According to PBEsol, K2Si2O5 (space group I41/a) has a D_calc of 2.418 g/cc, an avg. NN distance r_NN of 1.825 Å, a lattice parameter a of 12.38 Å, a cell parameter along the c axis of 7.689 Å and an average of the 3 shortest interatomic distances from the K site of 2.688 Å. Experiment gives K2Si2O5 (phase not stated) a density of 2.456 g/cm³ (298 K).
At the PW91 level, VFeC (space group P3m1) (+1.6% uniaxial deformation along [0001], cell otherwise fixed) shows an electronic DOS in a window of about ±0.2 eV centered on the Fermi energy of 0.897 states/eV per atom, an average band velocity magnitude at E_F of 2.337 10⁵ m/s, a spin polarisation near the Fermi level of 21.91 % and a maximum spin magnetic moment on a single atom of 1.174 μB.